First-principles data

According to r²SCAN, AgPbBr3 [Pm] has a lattice constant a of 6.018 Å, a unit cell dimension b of 4.449 Å, a lattice parameter c of 7.491 Å, a calculated density of 4.987 g cm⁻³, a ⟨d_NN⟩ of 2.823 Å and a conventional-cell β of 112.9 degrees.

According to N12, trigonal Ca3SrTaNbO9 [P3m1] (remark: doubtful) has a m_h* (harmonic average over directions) of 2.041 m0.

According to PBEsol, orthorhombic ScWO4 [Cmmm] has a min. optical phonon freq. at Γ (imag. as negative) of 114.9 cm-1.

According to GFN1-xTB (tight binding), orthorhombic Al2Ga3BP6 [Pmm2] (remark: without LO-TO splitting) has a highest-frequency Γ mode without LO–TO splitting of 571 cm-1.

According to r²SCAN, orthorhombic La2AlSi [Pmc21] has an electron-phonon coupling constant λ of 0.496 and a 300 K electron mean free path of 2.300 nm.

According to LAK, Sn6SiC [P3m1] has a DOS within ~0.2 eV of E_F of 0.199 states/eV per atom.

At the TPSSh level, AgAu2TeSe3Br [Cm] shows a calculated minimum vertical band gap of 1.525 eV.

According to PET-OMat-S+D3(BJ) (machine-learned potential), 1T-tin diselenide [P-3m1] (+4.5% shear strain between [11-20] and [1-100]) has a strain energy E_s of 5.744 meV per atom and a τ_shear of 1.569 GPa.